We ran r²SCAN+U on BaCuP2O7 (P-1) and found that its mean Cu spin moment together with the spin it induces in its surroundings is 1 μB.

We ran r²SCAN+U on Eu2H3I (P-3m1) and found that its mean Eu spin moment together with the spin it induces in its surroundings is 6.99 μB.

We ran r2SCAN on La2Mn2C3 (C2/m) and found that its mean Mn spin moment together with the spin it induces in its surroundings is 1.6 μB.

When BaNi2F6 (P-31m) is calculated with r²SCAN+U, the mean Ni spin moment together with the spin it induces in its surroundings is 2 μB.

When NaCo2FeF8 (Cmmm) is calculated with r²SCAN+U, the mean Co spin moment together with the spin it induces in its surroundings is 3 μB and the mean Fe spin moment together with the spin it induces in its surroundings is 5 μB.

When Fr3Mn2Br7 (I4/mmm) is calculated with r²SCAN+U+rVV10, the mean Mn spin moment together with the spin it induces in its surroundings is 5 μB.

When CaLa2Cu2O6 (I4/mmm) is calculated with r2SCAN, the mean Cu spin moment together with the spin it induces in its surroundings is 0.59 μB.

We ran r²SCAN+U on CoTi2O2(PO4)2 (P21/c) and found that its mean Co spin moment together with the spin it induces in its surroundings is 3 μB.

We ran r2SCAN on Zr3CoIr2Al3 (P-62m) and found that its mean Co spin moment together with the spin it induces in its surroundings is 0.48 μB.

When NiPtCl6 (P-31c) is calculated with r²SCAN+U+rVV10, the mean Ni spin moment together with the spin it induces in its surroundings is 2 μB.

We ran r2SCAN on YMnAl5 (P4/mmm) (remark: With all its spins parallel, the crystal lies 35 meV per spin above this order in r2SCAN, which is far less than in the model. So its spins don't follow the model, and none of these values can be relied on) and found that its mean Mn spin moment together with the spin it induces in its surroundings is 2.42 μB.

We ran r²SCAN+U on CaMnF4 (P4/nbm) and found that its mean Mn spin moment together with the spin it induces in its surroundings is 5 μB.

We ran r²SCAN+U on MnTaO4 (P-1) and found that its mean Mn spin moment together with the spin it induces in its surroundings is 4 μB.

We ran r2SCAN on NbVNi2 (P4/mmm) (remark: With all its spins parallel, the crystal lies 17 meV per spin above this order in r2SCAN, which is far less than in the model. So its spins don't follow the model, and none of these values can be relied on) and found that its mean V spin moment together with the spin it induces in its surroundings is 1.18 μB.

We ran r2SCAN on LiNd2IrO6 (P21/c) and found that its mean Ir spin moment together with the spin it induces in its surroundings is 2 μB.

We ran r²SCAN+rVV10 on C22H24CoN4O8 (P-1) and found that its mean Co spin moment together with the spin it induces in its surroundings is 3 μB.

When NaAg2GaF8 (C2/m) is calculated with r2SCAN, the mean Ag spin moment together with the spin it induces in its surroundings is 1 μB.

When Rb2MnBrCl5 (I4mm) is calculated with r²SCAN+U+rVV10, the mean Mn spin moment together with the spin it induces in its surroundings is 3 μB.

We ran r2SCAN on Fe2WO6 (Pnnm) and found that its mean Fe spin moment together with the spin it induces in its surroundings is 4.8 μB.

When Na2BaCoV2O8 (P-3) is calculated with r²SCAN+U, the mean Co spin moment together with the spin it induces in its surroundings is 3 μB.

We ran r²SCAN+U+rVV10 on KCoRhCl6 (C2) and found that its mean Co spin moment together with the spin it induces in its surroundings is 3 μB.

When Tl2CuBr4 (P4/mmm) is calculated with r²SCAN+U+rVV10, the mean Cu spin moment together with the spin it induces in its surroundings is 1 μB.

When VPdPtAu (P4mm) is calculated with r2SCAN, the mean V spin moment together with the spin it induces in its surroundings is 1.77 μB.

When Lu2CuB4O10 (P21/c) is calculated with r²SCAN+U, the mean Cu spin moment together with the spin it induces in its surroundings is 1 μB.

When La2CuTiS5 (Cmc21) is calculated with r2SCAN, the mean Ti spin moment together with the spin it induces in its surroundings is 0.80 μB.

We ran r²SCAN+U on CsEuI3 (P4/mbm) and found that its mean Eu spin moment together with the spin it induces in its surroundings is 6.94 μB.

When CsFeCr2O8 (C2/m) is calculated with r²SCAN+U, the mean Fe spin moment together with the spin it induces in its surroundings is 5 μB.

We ran r²SCAN+U on CUBICON-type Na3VP3O9N and found that its mean V spin moment together with the spin it induces in its surroundings is 2 μB.

When Rb3LiMn2Br9 (P-3m1) is calculated with r2SCAN, the mean Mn spin moment together with the spin it induces in its surroundings is 4.49 μB.

We ran r2SCAN on manganese ferrocyanide (P-31m) and found that its mean Mn spin moment together with the spin it induces in its surroundings is 5 μB.

When CsRe(PO4)2 (P-3) is calculated with r2SCAN, the mean Re spin moment together with the spin it induces in its surroundings is 2 μB.

We ran r2SCAN on V6MnIn (Pm-3) and found that its mean V spin moment together with the spin it induces in its surroundings is 0.50 μB and its mean Mn spin moment together with the spin it induces in its surroundings is 2.64 μB.